{"compound": "free-standing (001) slab of polar orthorhombic (Pca21) ZrO₂ with 6 cation layers", "system": "polar axis c, 1×2 cell, with 2 × (OH⁻ added on the positive face and H⁺ added on the negative face), doped with 1 La for Zr and 1 F for O per 53 Å² cell, dopants in the outermost cation layer at the polarization's positive face", "method": "one-shot HSE06 on r2SCAN+rVV10 orbitals and geometries", "remark": "not checked against measurements", "solution energy of La taking up hexagonal La₂O₃ and HF and giving off monoclinic ZrO₂ and H₂O [eV per La]": -2.162}
{"compound": "freestanding (101)-oriented tetragonal HfO₂ (P42/nmc) thin film with a thickness of 6 cation layers", "system": "indexed on a 3.6 × 3.6 × 5.2 Å cell, with 2 H2O taken up on each face, doped with 1 La for Hf and 1 interstitial H per 45 Å² cell, dopants in the outermost cation layer at the face with the lower vacuum level before doping", "method": "one-shot HSE06 on r2SCAN+rVV10 orbitals and geometries", "remark": "not checked against measurements; includes the doped film's leaving its phase", "E_sol (from H₂O and hexagonal La₂O₃, releasing m-HfO₂) [eV per La]": -1.851}